Pd₂Cu₄Au₃ (space group C2/m) / r2SCAN / Re(ε) at 633 nm: -8.5 / imaginary part of the relative permittivity at 633 nm: 15
CsTlTiI₆ (space group P312) / r2SCAN+rVV10 / formation energy: -0.96 eV atom⁻¹
Ca4InSnN2 (space group Amm2) / r2SCAN / intraband plasma frequency: 3.21 eV / √⟨v_F²⟩: 6.43 ×10⁵ m/s / interconnect figure of merit ρλ: 34.8 ×10⁻¹⁶ Ω m² / smallest principal plasma frequency: 0.29 eV / max. plasma freq.: 5.13 eV / resistivity scaling figure of merit ρλ for the best axis: 14.9 ×10⁻¹⁶ Ω m²
Y4MgCr3O12 (space group P-1) / r2SCAN+U / absolute difference between majority- and minority-spin VBM energies: 0.10 eV / CBM offset between the two spin channels: 1.57 eV
Na3Mn2TiSe6 (space group C2/m) / HSE06 / theoretical energy band gap: 0.00 eV
La₂Ni₄InSi₃ (space group P4̄m2) / r2SCAN / average volume per atom: 17.1 Å³/atom
YPdPt (space group Cmcm) / r2SCAN / Y–Pd nearest-neighbor distance: 2.74 angstrom / Pd–Pt nearest-neighbor distance: 2.79 angstrom
Y₃Mg₃IrCuAl (space group P6̄) / r2SCAN / interband ε2 at 0.5 eV: 88 / interband ε2 at 0.75 eV: 62 / interband ε2 at 1 eV: 28 / interband ε2 at 1.25 eV: 26 / interband ε2 at 1.5 eV: 25 / interband ε2 at 2 eV: 19
La3IrIn3Sn2 (space group P-62m) / r2SCAN / Fermi-level DOS projected onto Sn 5p orbitals (per eV per Sn atom): 0.085
Y₈InSn₅ (space group I4̄) / r2SCAN / theoretical energy band gap: 0.00 eV
La2YCoBi (space group P4/mmm) / r2SCAN+rVV10 / abs. cross section per particle volume (small sphere in water, 400–700 nm): 13 μm²/μm³ / abs. cross section per particle volume (small sphere in water, 700–1350 nm): 6.3 μm²/μm³
La₃YS₄ (space group Cmmm) / r2SCAN / maximum ρλ over the transport axes: 13.2 ×10⁻¹⁶ Ω m²
RaPdCl₅ (space group Immm) / r2SCAN+rVV10 / magnetic moment per atom: 0.00 μB per atom
NiAu₂ScO₆ (space group C2/c) / r2SCAN+U / elastic constant C44: 15.3 GPa / elastic constant C55: 48.2 GPa / elastic constant C66: 56.4 GPa / elastic constant C15: 53.3 GPa / elastic constant C25: 4.9 GPa / elastic constant C35: -1.9 GPa
Y₄Ni₂In₅ (space group P2/m) / r2SCAN / mean Bader atomic volume of yttrium: 16.6 Å³ / mean Bader atomic volume of nickel: 20.3 Å³ / mean Bader atomic volume of indium: 29.9 Å³
Sc₅Pd₄Au (space group P4/mmm) / r2SCAN / theoretical band gap including spin-orbit coupling: 0.00 eV
thallic iodate (space group R3̄) / r2SCAN+rVV10 / average volume per atom: 15.2 Å³/atom
AuZnAl (space group Fddd) / r2SCAN / maximum ρλ over the transport axes: 13.0 ×10⁻¹⁶ Ω m²
ZrSnSe₃ (space group C2/m) / r2SCAN+rVV10 shifted to the HSE06 gap / zero-frequency electronic refractive index: 3.21 / clamped-ion dielectric permittivity ε(∞): 10.3 / refractive index n (λ = 589 nm): 4.26 / long-wavelength Δn: 0.229 / 589 nm birefringence: 0.849 / threshold energy for direct absorption of 1 per micrometer: 1.22 eV
Mg₂ZrNb₃N₆ (space group C2/m) / r2SCAN / Fermi-level DOS projected onto Zr 4d orbitals (per eV per Zr atom): 0.24 / Fermi-level DOS projected onto Nb 4d orbitals (per eV per Nb atom): 0.80 / Fermi-level DOS projected onto N 2p orbitals (per eV per N atom): 0.13
SrCCl (space group C2/m) / r2SCAN / electron m* at 14° relative to the c axis: 0.69 m0 / electron m* (∥ b): 1.1 m0 / effective mass of electrons at an angle of 14° to the normal of the (100) plane: 1.3 m0
HfSnS₃ (space group P2₁/m) / r2SCAN+rVV10 / Hf 5d orbital occupancy per atom: 2.6 / Sn 5s orbital occupancy per atom: 1.8 / normalized first moment of the occupied Sn 5s projected density of states about the VBM: -5.84 eV / Sn 5p orbital occupancy per atom: 1.7 / S 3p orbital occupancy per atom: 4.6 / normalized first moment of the occupied S 3p projected density of states about the VBM: -3.56 eV
Ba2Pt2GaSn3 (space group Cm) / r2SCAN / average QTAIM charge of Ba: 1.25 e / average QTAIM charge of Pt: -1.39 e / average QTAIM charge of Ga: 0.14 e / average QTAIM charge of Sn: 0.05 e
K₂CaSnSe₄ (space group I4̄2m) / r2SCAN+rVV10 / formation energy: -1.34 eV atom⁻¹
BaSn₄Bi (space group Immm) / r2SCAN / hyperbolic spectral bandwidth Δ(ħω): 0.00 eV / average interband contribution to Im(ε) in the 800–2500 nm range: 44
KMnF3 (space group Imma) / r2SCAN+U / mean atomic spin moment of manganese including its induced spin density: 5 Bohr magnetons
KAuC₂ (space group P4/mmm) / r2SCAN / K 3p orbital occupancy per atom: 6.0 / normalized first moment of the occupied K 3p projected density of states about the VBM: -12.71 eV / Au 5d orbital occupancy per atom: 9.5 / normalized first moment of the occupied Au 5d projected density of states about the VBM: -2.81 eV / C 2p orbital occupancy per atom: 3.3 / normalized first moment of the occupied C 2p projected density of states about the VBM: -2.97 eV
CsRb₂LaBr₆ (space group P2₁/c) / r2SCAN+rVV10 / hole eff. mass (7° from ab-plane normal): 5.4 m0 / m* of holes at 7° from the a-axis: 17 m0 / b-axis hole effective mass: 19 m0
Sr2Au4GeSb3 (space group P-4m2) / r2SCAN+rVV10 / average interband contribution to Im(ε) in the 800–2500 nm range: 24
ZnGa2Br8 (space group C2/m) / r2SCAN+rVV10 / electron band mass: 0.64 m0
LiMoSb2O8 (space group Cmmm) / r2SCAN+U / Mo–O nearest-neighbor distance: 1.93 angstrom / Sb–O nearest-neighbor distance: 1.96 angstrom / Li–O nearest-neighbor distance: 2.06 angstrom
LaNi₂B₂ (space group C2/c) / r2SCAN / La 5d orbital occupancy per atom: 2.2 / occupied La 5d band center relative to the Fermi level: -3.08 eV / La 4f orbital occupancy per atom: 0.2 / occupied La 4f band center relative to the Fermi level: -2.25 eV / Ni 3d orbital occupancy per atom: 8.7 / occupied Ni 3d band center relative to the Fermi level: -2.51 eV